{"formula": "monoclinic HfO₂", "case": "substitutional Os impurity at the Hf site (OsHf), charge state +1, total spin 3/2, approximate point group C1", "xc": "DD-PBE0 on HSE06 geometries", "total hafnium spin population [electrons]": 0.05, "total oxygen spin population [electrons]": 0.83, "total osmium spin population [electrons]": 2.11}
{"formula": "wurtzite AlN", "case": "Hf-Ti pair (HfAl–TiAl), charge 0, spin 1, about C1 symmetry, nucleus: Al with 4 N at 1.87 to 1.90 Å, 5.32 Å from the atom with the most spin", "xc": "r²SCAN on HSE06 geometries", "aluminum-27 nuclear quadrupole coupling eQV_zz/h [MHz]": -2.84, "spin-up minus spin-down electron count in the atom's Voronoi cell [electrons]": 0.006}
{"formula": "reaction Ni(EtCp)2(g) + SiCl4(g) + H2(g) → NiSi(s) + 2 cyclo[C(CHCH3)CHCHCHCH](g) + 4 HCl(g)", "xc": "RPBE//rev-vdW-DF2", "remark": "this method missed its lab check, putting depositions too far uphill", "electronic energy change of the reaction, ΔE [eV]": 2.87, "reaction Gibbs energy at 200 °C with all gaseous species at partial pressures of 1 bar [eV]": 0.39, "reaction Gibbs energy at 300 °C with all gaseous species at partial pressures of 1 bar [eV]": -0.06, "reaction Gibbs energy at 400 °C with all gaseous species at partial pressures of 1 bar [eV]": -0.52}
{"formula": "reactant complex of the gas-phase reaction RuCp2 + Si(OH)(OSiH3)3 → RuCp(OH) + Si(OSiH3)3(cyclo[CHCHCHCHCH])", "case": "singlet; second reactant: a molecular model of a lone silanol; surface modeled: silica", "xc": "ωB97M-V//ωB97X-D3(BJ)", "remark": "not checked against measurements", "enthalpy minus the summed enthalpies of the isolated reactants, all at 298 K [kJ mol⁻¹]": -43.5}
{"formula": "α-quartz GeO₂", "case": "N-Y pair (NO–YGe), charge +1, spin 1/2, about C1 symmetry, nucleus: Ge with 3 O at 1.73 to 1.79 Å and 1 N at 1.89 Å, part of the defect, 1.89 Å from the atom with the most spin", "xc": "r²SCAN on HSE06 geometries", "remark": "a lower, rearranged state exists; the isotropic part lacks core polarization", "⁷³Ge isotropic HF parameter a [MHz]": 20.4, "b(⁷³Ge) (hyperfine tensor with A∥ = a + 2b) [MHz]": 0.60}
{"formula": "pre-reactive complex for the protonolysis reaction YCl₃ + HCOOH → Y(HCOO)Cl₂ + HCl in the gas phase", "case": "spin singlet", "xc": "PW6B95-D3(BJ)//ωB97X-D3(BJ)", "remark": "not checked against measurements", "enthalpy minus the summed enthalpies of the isolated reactants, all at 298 K [kJ mol⁻¹]": -144.8}
{"formula": "theta-Al₂O₃", "case": "Mg-Mg pair (MgAl–MgAl), charge +1, spin 3/2, on the Al site with 4 O at a mean 1.77 Å and the Al site with 6 O at a mean 1.93 Å, about C1 symmetry, nucleus: O with 3 Al at 1.79 to 1.97 Å, 4.74 Å from the atom with the most spin", "xc": "HSE06", "¹⁷O isotropic hyperfine coupling constant [MHz]": -18.6, "axial component of the ¹⁷O hyperfine tensor, (A∥ − A_iso)/2 [MHz]": -16.6, "electric quadrupole interaction constant eQV_zz/h of O-17 [MHz]": -2.29, "ηQ": 0.32, "spin-up minus spin-down electron count in the atom's Voronoi cell [electrons]": 0.293, "s-projected spin magnetization within the atom's PAW sphere [electrons]": 0.009}
{"formula": "the gas-phase protolysis RhF6 + CH3CH(CH3)OH → Rh(CH3CH(CH3)O)F5 + HF", "xc": "transition-state theory with Eckart tunneling on PBE0-D3(BJ)//ωB97X-D3(BJ)", "remark": "the same calculation in ωB97M-V missed its lab check on rates; in ωB97M-V at 300 °C it's limited by collisions, so only an upper bound; needs a change of spin, so may be far slower; overstated, as the saddle lies below the reactants", "common logarithm of the quartet-path rate coefficient (cm³ molec⁻¹ s⁻¹) in the high-pressure limit (HPL) at 100 °C": -9.8, "common logarithm of the quartet-path rate coefficient (cm³ molec⁻¹ s⁻¹) in the high-pressure limit (HPL) at 200 °C": -10.4, "common logarithm of the quartet-path rate coefficient (cm³ molec⁻¹ s⁻¹) in the high-pressure limit (HPL) at 300 °C": -10.9, "common logarithm of the quartet-path rate coefficient (cm³ molec⁻¹ s⁻¹) in the high-pressure limit (HPL) at 400 °C": -11.2}
{"formula": "substitutionally Nb-doped MgZnO₂ (Pmc21), Nb_Zn on 3.12% of the Zn sites, 6.6×10²⁰ cm⁻³", "case": "ordered alloy, periodically repeated neutral dopants, lattice constants fixed at the undoped r2SCAN values, no SOC", "xc": "r2SCAN", "remark": "not checked against measurements", "Fermi level relative to the conduction band minimum of the undoped host at the same electron concentration with a jellium background [eV]": 0.754}
{"formula": "wurtzite ZnO co-doped with Li (16.7% of cation sites) and Ga (16.7% of cation sites)", "case": "cell relaxed to zero stress, single Zn₃₂Li₈Ga₈O₄₈ SQS, all units switched together via the layered hexagonal phase", "xc": "r²SCAN+rVV10", "mean anion shift relative to the cation sublattice [Å]": 1.220, "anion effective charge Z_eff averaged over its displacement [e]": -2.01}
{"formula": "beta-Si₃N₄", "case": "C-vacancy pair (CSi–VN), N site, CN = 3 (Si), d_avg = 1.74 Å, M = 1 μB (q = -2), 0 μB (q = -3), metastable at q = -3", "xc": "HSE06", "remark": "the same atoms are lower as another defect; such barriers missed their lab check, and real ones can be far lower", "classical thermal barrier for electron capture from the 1D configuration-coordinate model, starting charge state -2 [eV]": 0.11, "Marcus electron-capture barrier, q = -2 [eV]": 0.12}
{"formula": "silicon vacancy near the interface of SiO₂ with the (001) surface of relaxed Si₀.₅Ge₀.₅", "case": "4.9 Å from interface 2 on the Si₀.₅Ge₀.₅ side, 2×Ge + 2×Si neighbours, εF at the Si₀.₅Ge₀.₅ VBM, vs. Si", "xc": "HISS", "remark": "one site in one model; not converged with the cell's size; not checked against measurements", "E_f (q = +1) [eV]": 3.47}